Calculations on CaNiIn3 [Pnma] with DFT-r2SCAN yield a density of 6.62 g/cm³, an energy above competing phases of 51 meV/atom, a cohesive energy of 3.18 eV/atom and a states at Fermi level of 0.33 per eV per atom.